Relaxed structures from a DFT study of OH adsorbed on Mo(110) precovered with 12.5 CO per nm²

They can include metastable forms and reference structures, such as a clean host or a free molecule. Learned potentials proposed many of the starting structures, and made any amorphous part.

A slab (C14HMo64O15), relaxed in rev-vdW-DF2 with the first 32 atoms held:
94
Lattice="10.9074 0 0 -3.6358 10.2836 0 0 0 22.5" pbc="T T F"
Mo 0 0 6
Mo 2.727 0 6
Mo 5.454 0 6
Mo 8.181 0 6
Mo -0.909 2.571 6
Mo 1.818 2.571 6
Mo 4.545 2.571 6
Mo 7.272 2.571 6
Mo -1.818 5.142 6
Mo 0.909 5.142 6
Mo 3.636 5.142 6
Mo 6.363 5.142 6
Mo -2.727 7.713 6
Mo 0 7.713 6
Mo 2.727 7.713 6
Mo 5.454 7.713 6
Mo 0.909 1.285 8.226
Mo 3.636 1.285 8.226
Mo 6.363 1.285 8.226
Mo 9.089 1.285 8.226
Mo 0 3.856 8.226
Mo 2.727 3.856 8.226
Mo 5.454 3.856 8.226
Mo 8.181 3.856 8.226
Mo -0.909 6.427 8.226
Mo 1.818 6.427 8.226
Mo 4.545 6.427 8.226
Mo 7.272 6.427 8.226
Mo -1.818 8.998 8.226
Mo 0.909 8.998 8.226
Mo 3.636 8.998 8.226
Mo 6.363 8.998 8.226
Mo 4.548 2.577 10.446
Mo 0.927 5.127 10.443
Mo 3.63 5.147 10.43
Mo 6.362 5.143 10.437
Mo -2.708 7.706 10.408
Mo 2.725 7.726 10.447
Mo 5.457 7.726 10.449
Mo 2.728 0.001 10.463
Mo 5.438 0.011 10.468
Mo 8.159 0.022 10.492
Mo 1.824 2.564 10.459
Mo 7.259 2.575 10.456
Mo 9.996 2.567 10.45
Mo -1.802 5.138 10.456
Mo -0.012 7.689 10.466
Mo 7.272 10.259 10.473
Mo -0.889 6.436 12.615
Mo 7.304 6.418 12.628
Mo 6.411 8.924 12.567
Mo 0.875 1.295 12.704
Mo 9.038 1.257 12.655
Mo 2.71 3.833 12.674
Mo 8.185 3.85 12.68
Mo -0.011 3.863 12.706
Mo 5.423 3.91 12.704
Mo 1.837 6.43 12.674
Mo 4.551 6.455 12.668
Mo -1.814 8.962 12.74
Mo 0.98 9.045 12.72
Mo 3.638 9.065 12.66
Mo 3.602 1.263 12.753
Mo 6.311 1.38 12.785
O 5.206 9.785 14.001
C -2.985 9.605 14.308
C -0.127 1.934 14.365
C 5.088 2.093 14.402
C -0.764 4.66 14.414
C 4.709 4.753 14.436
C 4.022 7.35 14.395
C -1.083 8.162 14.471
C 2.713 1.119 14.58
C 7.304 1.283 14.555
C 2.033 3.899 14.598
C 7.478 4.099 14.574
C 6.915 6.841 14.585
C 1.513 9.44 14.643
C 1.426 6.608 14.658
H 5.345 9.723 14.976
O -3.377 9.665 15.419
O -0.462 2.012 15.486
O -0.942 4.951 15.531
O 3.973 7.719 15.505
O 4.973 2.233 15.565
O 4.56 4.901 15.585
O -0.976 7.927 15.606
O 2.506 1.029 15.718
O 7.609 1.246 15.674
O 1.859 3.86 15.741
O 7.297 4.129 15.718
O 6.799 7.016 15.721
O 1.334 6.636 15.806
O 1.691 9.587 15.777

A slab (C14HMo64O15), relaxed in rev-vdW-DF2 with the first 32 atoms held:
94
Lattice="10.9074 0 0 -3.6358 10.2836 0 0 0 22.5" pbc="T T F"
Mo 0 0 6
Mo 2.727 0 6
Mo 5.454 0 6
Mo 8.181 0 6
Mo -0.909 2.571 6
Mo 1.818 2.571 6
Mo 4.545 2.571 6
Mo 7.272 2.571 6
Mo -1.818 5.142 6
Mo 0.909 5.142 6
Mo 3.636 5.142 6
Mo 6.363 5.142 6
Mo -2.727 7.713 6
Mo 0 7.713 6
Mo 2.727 7.713 6
Mo 5.454 7.713 6
Mo 0.909 1.285 8.226
Mo 3.636 1.285 8.226
Mo 6.363 1.285 8.226
Mo 9.089 1.285 8.226
Mo 0 3.856 8.226
Mo 2.727 3.856 8.226
Mo 5.454 3.856 8.226
Mo 8.181 3.856 8.226
Mo -0.909 6.427 8.226
Mo 1.818 6.427 8.226
Mo 4.545 6.427 8.226
Mo 7.272 6.427 8.226
Mo -1.818 8.998 8.226
Mo 0.909 8.998 8.226
Mo 3.636 8.998 8.226
Mo 6.363 8.998 8.226
Mo 4.547 2.578 10.446
Mo 0.926 5.127 10.443
Mo 3.629 5.147 10.431
Mo 6.362 5.143 10.437
Mo -2.709 7.706 10.408
Mo 2.724 7.727 10.447
Mo 5.456 7.726 10.449
Mo 2.728 0.001 10.463
Mo 5.437 0.011 10.468
Mo 8.158 0.022 10.492
Mo 1.823 2.564 10.46
Mo 7.259 2.575 10.456
Mo 9.995 2.568 10.45
Mo -1.804 5.138 10.457
Mo -0.013 7.69 10.466
Mo 7.271 10.26 10.473
Mo -0.891 6.437 12.615
Mo 7.302 6.419 12.629
Mo 6.41 8.925 12.568
Mo 0.874 1.297 12.704
Mo 9.037 1.258 12.656
Mo 2.709 3.834 12.674
Mo -0.013 3.863 12.706
Mo 5.422 3.911 12.703
Mo 8.183 3.851 12.68
Mo 1.835 6.431 12.675
Mo 4.549 6.455 12.667
Mo -1.815 8.964 12.74
Mo 0.977 9.046 12.721
Mo 3.636 9.065 12.66
Mo 3.602 1.265 12.753
Mo 6.31 1.381 12.783
O 5.203 9.785 14.002
C -2.988 9.602 14.309
C -0.131 1.934 14.364
C 5.08 2.083 14.402
C -0.774 4.661 14.411
C 4.7 4.748 14.435
C 4.018 7.347 14.395
C -1.076 8.175 14.472
C 2.705 1.127 14.578
C 7.307 1.293 14.553
C 2.022 3.906 14.595
C 7.468 4.104 14.571
C 6.911 6.843 14.585
C 1.524 9.438 14.64
C 1.42 6.609 14.658
H 5.341 9.723 14.977
O -3.379 9.663 15.419
O -0.466 2.013 15.485
O -0.953 4.955 15.527
O 3.969 7.714 15.507
O 4.971 2.226 15.566
O 4.55 4.895 15.584
O -0.969 7.944 15.608
O 2.497 1.039 15.716
O 7.612 1.257 15.672
O 1.847 3.868 15.737
O 7.285 4.135 15.714
O 6.793 7.019 15.721
O 1.325 6.637 15.805
O 1.705 9.585 15.774

A slab (C14HMo64O15), relaxed in rev-vdW-DF2 with the first 32 atoms held:
94
Lattice="10.9074 0 0 -3.6358 10.2836 0 0 0 22.5" pbc="T T F"
Mo 0 0 6
Mo 2.727 0 6
Mo 5.454 0 6
Mo 8.181 0 6
Mo -0.909 2.571 6
Mo 1.818 2.571 6
Mo 4.545 2.571 6
Mo 7.272 2.571 6
Mo -1.818 5.142 6
Mo 0.909 5.142 6
Mo 3.636 5.142 6
Mo 6.363 5.142 6
Mo -2.727 7.713 6
Mo 0 7.713 6
Mo 2.727 7.713 6
Mo 5.454 7.713 6
Mo 0.909 1.285 8.226
Mo 3.636 1.285 8.226
Mo 6.363 1.285 8.226
Mo 9.089 1.285 8.226
Mo 0 3.856 8.226
Mo 2.727 3.856 8.226
Mo 5.454 3.856 8.226
Mo 8.181 3.856 8.226
Mo -0.909 6.427 8.226
Mo 1.818 6.427 8.226
Mo 4.545 6.427 8.226
Mo 7.272 6.427 8.226
Mo -1.818 8.998 8.226
Mo 0.909 8.998 8.226
Mo 3.636 8.998 8.226
Mo 6.363 8.998 8.226
Mo 5.462 0.006 10.447
Mo -0.873 2.564 10.435
Mo 1.836 2.554 10.44
Mo 3.636 5.133 10.448
Mo 0 7.723 10.42
Mo 2.726 7.713 10.446
Mo 4.549 10.281 10.445
Mo 4.54 2.57 10.451
Mo 7.28 2.595 10.466
Mo 0.895 5.128 10.458
Mo 6.348 5.145 10.463
Mo 9.059 5.152 10.461
Mo 5.464 7.705 10.46
Mo 8.175 7.714 10.463
Mo -3.63 10.274 10.452
Mo -0.906 10.281 10.452
Mo 8.261 3.82 12.57
Mo -0.022 3.859 12.587
Mo 0.914 1.284 12.676
Mo 3.631 1.299 12.698
Mo 6.342 1.288 12.685
Mo 9.095 1.301 12.683
Mo 2.708 3.869 12.684
Mo -0.943 6.387 12.678
Mo 1.787 6.438 12.68
Mo 4.494 6.46 12.685
Mo -1.819 8.984 12.699
Mo 0.888 9.003 12.68
Mo 3.635 9.013 12.689
Mo 6.366 8.998 12.706
Mo 5.437 3.898 12.763
Mo 7.237 6.41 12.782
O 7.047 4.612 14.036
C 0.052 1.88 14.415
C 5.515 1.894 14.435
C 8.261 2.07 14.357
C 1.707 4.435 14.361
C 4.421 4.46 14.442
C 0.974 7.073 14.44
C 2.769 1.866 14.455
C 3.758 7.082 14.475
C 6.542 7.143 14.54
C 0.132 9.615 14.466
C 2.871 9.659 14.46
C 5.613 9.679 14.474
C -1.597 6.124 14.573
C -2.541 9.381 14.56
H 7.135 4.533 15.014
O -0.132 2.116 15.54
O 8.078 2.404 15.466
O 1.345 4.505 15.47
O 2.61 2.001 15.6
O 5.377 2.037 15.586
O 4.309 4.563 15.601
O 0.827 7.185 15.59
O 3.606 7.197 15.623
O 0.013 9.751 15.615
O 2.731 9.775 15.61
O 5.459 9.854 15.615
O -1.825 5.916 15.694
O 6.408 7.187 15.696
O -2.699 9.495 15.704

A slab (C14HMo64O15), relaxed in rev-vdW-DF2 with the first 32 atoms held:
94
Lattice="10.9074 0 0 -3.6358 10.2836 0 0 0 22.5" pbc="T T F"
Mo 0 0 6
Mo 2.727 0 6
Mo 5.454 0 6
Mo 8.181 0 6
Mo -0.909 2.571 6
Mo 1.818 2.571 6
Mo 4.545 2.571 6
Mo 7.272 2.571 6
Mo -1.818 5.142 6
Mo 0.909 5.142 6
Mo 3.636 5.142 6
Mo 6.363 5.142 6
Mo -2.727 7.713 6
Mo 0 7.713 6
Mo 2.727 7.713 6
Mo 5.454 7.713 6
Mo 0.909 1.285 8.226
Mo 3.636 1.285 8.226
Mo 6.363 1.285 8.226
Mo 9.089 1.285 8.226
Mo 0 3.856 8.226
Mo 2.727 3.856 8.226
Mo 5.454 3.856 8.226
Mo 8.181 3.856 8.226
Mo -0.909 6.427 8.226
Mo 1.818 6.427 8.226
Mo 4.545 6.427 8.226
Mo 7.272 6.427 8.226
Mo -1.818 8.998 8.226
Mo 0.909 8.998 8.226
Mo 3.636 8.998 8.226
Mo 6.363 8.998 8.226
Mo 10.878 0.019 10.423
Mo 1.818 2.571 10.448
Mo 9.994 2.575 10.444
Mo -1.807 5.143 10.445
Mo 0.921 5.136 10.44
Mo 3.639 5.141 10.45
Mo 6.36 5.141 10.441
Mo 2.724 7.722 10.449
Mo 5.451 7.714 10.445
Mo 8.174 0.007 10.45
Mo 4.538 2.57 10.452
Mo 7.267 2.57 10.453
Mo -2.724 7.726 10.464
Mo 0.005 7.685 10.478
Mo -0.915 10.261 10.472
Mo 1.817 10.28 10.45
Mo -1.877 9.031 12.581
Mo 0.91 1.279 12.671
Mo 3.642 1.278 12.688
Mo 6.364 1.279 12.698
Mo 9.102 1.288 12.688
Mo 0.001 3.907 12.674
Mo 2.725 3.853 12.692
Mo 5.456 3.857 12.682
Mo 8.192 3.866 12.694
Mo -0.844 6.448 12.655
Mo 1.87 6.396 12.684
Mo 4.563 6.426 12.689
Mo 7.294 6.415 12.669
Mo 3.645 8.994 12.698
Mo 6.365 8.994 12.673
Mo 0.913 8.956 12.772
O -0.689 8.138 14.043
C 8.319 5.871 14.328
C 1.776 0.713 14.416
C 9.958 0.723 14.446
C 7.304 8.4 14.37
C 4.479 0.732 14.453
C 7.21 0.75 14.472
C 3.471 3.295 14.497
C 6.211 3.294 14.483
C 8.931 3.252 14.482
C 5.362 5.869 14.476
C 1.875 8.473 14.492
C 4.521 8.456 14.458
C 0.698 3.531 14.552
C 2.408 5.855 14.567
H -0.798 8.183 15.02
O 8.756 5.868 15.419
O 1.947 0.446 15.54
O 7.633 8.325 15.491
O 4.625 0.631 15.606
O 7.372 0.641 15.618
O 10.123 0.589 15.591
O 9.056 3.128 15.631
O 3.615 3.18 15.644
O 6.35 3.182 15.631
O 5.569 5.779 15.617
O 4.724 8.368 15.602
O 0.854 3.399 15.692
O 2.558 5.739 15.711
O 1.956 8.39 15.652

A slab (C14HMo64O15), relaxed in rev-vdW-DF2 with the first 32 atoms held:
94
Lattice="10.9074 0 0 -3.6358 10.2836 0 0 0 22.5" pbc="T T F"
Mo 0 0 6
Mo 2.727 0 6
Mo 5.454 0 6
Mo 8.181 0 6
Mo -0.909 2.571 6
Mo 1.818 2.571 6
Mo 4.545 2.571 6
Mo 7.272 2.571 6
Mo -1.818 5.142 6
Mo 0.909 5.142 6
Mo 3.636 5.142 6
Mo 6.363 5.142 6
Mo -2.727 7.713 6
Mo 0 7.713 6
Mo 2.727 7.713 6
Mo 5.454 7.713 6
Mo 0.909 1.285 8.226
Mo 3.636 1.285 8.226
Mo 6.363 1.285 8.226
Mo 9.089 1.285 8.226
Mo 0 3.856 8.226
Mo 2.727 3.856 8.226
Mo 5.454 3.856 8.226
Mo 8.181 3.856 8.226
Mo -0.909 6.427 8.226
Mo 1.818 6.427 8.226
Mo 4.545 6.427 8.226
Mo 7.272 6.427 8.226
Mo -1.818 8.998 8.226
Mo 0.909 8.998 8.226
Mo 3.636 8.998 8.226
Mo 6.363 8.998 8.226
Mo 5.448 0.002 10.445
Mo 8.153 0.021 10.423
Mo 1.818 2.574 10.442
Mo 9.996 2.573 10.445
Mo 0.911 5.14 10.45
Mo 6.366 5.143 10.45
Mo 9.08 5.141 10.448
Mo 0.009 7.704 10.44
Mo 2.727 7.712 10.448
Mo -0.906 10.273 10.445
Mo 4.544 2.575 10.453
Mo 7.263 2.574 10.45
Mo 3.634 5.148 10.452
Mo -2.699 7.717 10.478
Mo 5.474 7.725 10.472
Mo 7.261 10.276 10.464
Mo 6.313 9.042 12.581
Mo 0.926 1.269 12.67
Mo 3.63 1.269 12.695
Mo 6.365 1.273 12.688
Mo 9.094 1.284 12.673
Mo 0.005 3.841 12.688
Mo 8.188 3.849 12.698
Mo 2.726 3.852 12.682
Mo 5.46 3.855 12.698
Mo -0.862 6.391 12.683
Mo 1.82 6.429 12.692
Mo 4.553 6.422 12.688
Mo -1.815 8.931 12.655
Mo 0.866 8.98 12.675
Mo 3.643 8.998 12.671
Mo 7.313 6.436 12.771
O 7.55 8.219 14.043
C 1.779 0.485 14.33
C 9.967 0.599 14.37
C 7.184 0.651 14.445
C 4.474 8.368 14.411
C 4.453 0.767 14.481
C 6.235 3.229 14.472
C 8.984 3.202 14.459
C 0.793 3.285 14.48
C 3.504 3.316 14.481
C 8.079 5.685 14.493
C 5.339 5.808 14.454
C 2.586 5.899 14.497
C 1.478 8.448 14.546
C -0.183 6.091 14.575
H 7.474 8.303 15.02
O 1.927 0.073 15.421
O 10.146 0.314 15.491
O 4.787 8.296 15.534
O 7.364 0.537 15.589
O 4.612 0.689 15.63
O 9.132 3.038 15.603
O 0.947 3.124 15.622
O 6.392 3.111 15.618
O 3.655 3.219 15.629
O 5.481 5.702 15.607
O 2.741 5.797 15.644
O 8.184 5.637 15.654
O -0.024 5.998 15.719
O 1.665 8.346 15.685
